Simulation summary

DFT-r2SCAN run on ErFe3B2 [P6/mmm] (remark: 4f moments left out) finished: magnetic moment per atom = 0.00 μB per atom
DFT-r2SCAN run on Mo3Ge2 [I4/m] finished: formation energy per atom = -0.03 eV per atom
DFT-r2SCAN run on Ba3Sb2 [Pnma] finished: electronic dielectric permittivity ε_el (r2SCAN meta-GGA) = 8.73
DFT-r2SCAN run on Nb2W6Mn [P-3m1], (0001) surface finished: specific surface energy = 3.27 J/m2
DFT-r2SCAN run on RaAg2Au4 [Pnnm] finished: formation energy per atom = -0.34 eV per atom
G₀W₀@r2SCAN (with r2SCAN's spin-orbit coupling added) run on AsSe2 [P21] finished: calculated minimum direct band gap (G0W0+SOC) = 1.45 eV, calculated G₀W₀+SOC gap difference E_g(direct) − E_g(fundamental) = 0.25 eV
DFT-r2SCAN run on LaCr3 [I4/mmm] finished: density ρ = 6.60 g/cm³, ΔE vs. competing phases = 222 meV atom⁻¹, atomization energy per atom = 3.38 eV per atom, density of states at the Fermi level = 0.47 per eV per atom
DFT-r2SCAN run on Ge2WO5 [P-1] finished: atomic volume = 12.1 Å^3/atom
r2SCAN+rVV10 run on Al2TeS4 [P-1] finished: density ρ = 3.09 g/cm³, atomization energy per atom = 4.03 eV per atom
DFT-HSE06 run on MgBe3TiB3P3O18 [P31c] finished: atomic volume = 10.5 Å^3/atom
G₀W₀@r2SCAN run on strontium fluorosilicate (SrSiF6) [R-3m] finished: calculated difference between the direct and fundamental G0W0 band gaps without excitonic effects = 0.00 eV
DFT-r2SCAN run on Fe2Co3Al [Cmmm] finished: density ρ = 7.64 g/cm³, ΔE vs. competing phases = 16 meV atom⁻¹, atomization energy per atom = 4.84 eV per atom, density of states at the Fermi level = 0.17 per eV per atom